crystal; space group; theory; remark; theoretical band gap Eg [eV]
MnPt3Ga2; P-3m1; r2SCAN+rVV10; not the ground state; 0.00